First-principles data

Formula	Symmetry	System	Theory	Remark	Result
CN2NbTa2	Pm, No. 6	sheared by +1.5% between the [100] and [010] axes	r2SCAN	-	mean distance to the nearest neighbour 2.084 Å; shortest distance from Ta to its first shell of neighbours 2.030 Å; longest distance from Ta to its first shell of neighbours 2.189 Å
Pt2ScZn3	P6/mmm, No. 191	+1% biaxial (0001) strain at constant perpendicular cell length	r2SCAN	-	mean distance to the nearest neighbour 2.654 Å; shortest distance from Sc to its first shell of neighbours 2.975 Å; longest distance from Sc to its first shell of neighbours 2.975 Å
CsAcSeTe	R3m	-2.4% uniaxial strain along [0001], other dimensions held	HSE06	-	mean distance to the nearest neighbour 3.328 Å; shortest distance from Te to its first shell of neighbours 3.324 Å; longest distance from Te to its first shell of neighbours 3.324 Å
LiSmS2	R-3m	+2.25% shear strain between [0001] and [11-20]	PBEsol	-	mean distance to the nearest neighbour 2.693 Å; shortest distance from Li to its first shell of neighbours 2.676 Å; longest distance from Li to its first shell of neighbours 2.760 Å
wurtzite MgTe	P63mc	+3% biaxial strain in the (0001) plane, other dimensions held	r2SCAN	-	mean distance to the nearest neighbour 2.841 Å; shortest distance from Te to its first shell of neighbours 2.841 Å; longest distance from Te to its first shell of neighbours 2.860 Å
CdS2Sn	Amm2, No. 38	at the lattice parameters of PbSnS2	r²SCAN+rVV10	-	mean distance to the nearest neighbour 2.572 Å; mean distance from the Cd site to its 5 nearest neighbours 2.838 Å
Se5SiSr2	Cm, No. 8	at the lattice parameters of Ba2SiSe5	PBEsol	-	mean distance to the nearest neighbour 2.510 Å; mean distance from the Sr site to its 10 nearest neighbours 3.433 Å
Au2Ca2F2SeTe	P4mm, No. 99	at the lattice parameters of Ca2Ag2SeTeF2	r2SCAN	-	mean distance to the nearest neighbour 2.616 Å; mean distance from the Au site to its 8 nearest neighbours 2.875 Å
Zn2CdO3	Immm	-	r2SCAN	doubtful	mean distance to the nearest neighbour 1.899 Å; lattice constant b 4.687 Å; lattice constant c 10.74 Å; mean distance from the Zn site to its first shell of neighbours 1.809 Å
Cd2Pb2SnS5	R3m	on the lattice of Mg2Pb2SnS5	PBEsol	-	mean distance to the nearest neighbour 2.763 Å; mean distance from the Cd site to its 6 nearest neighbours 2.699 Å
Hf3S3SeTe2	P31m, No. 157	sheared by +1.12% between the [11-20] and [0001] axes	r²SCAN+D3(BJ)	-	mean distance to the nearest neighbour 2.629 Å; shortest distance from Te to its first shell of neighbours 2.879 Å; longest distance from Te to its first shell of neighbours 2.882 Å
BrF2K3	Immm, No. 71	uniaxial strain ∥ [100]: +4.5%, transverse dimensions constant	r2SCAN	-	mean distance to the nearest neighbour 2.733 Å; shortest distance from Br to its first shell of neighbours 3.454 Å; longest distance from Br to its first shell of neighbours 3.590 Å